With GGA-PBEsol, we obtain for alpha-tantalum hemicarbide a lowest Γ-point phonon frequency excluding acoustic modes (imaginary reported as negative) of 128.8 cm^-1.

With PET-OMat-S (machine-learned potential), we obtain for Co8NbAl2W (#156) a cell volume per atom of 12 Å3/atom.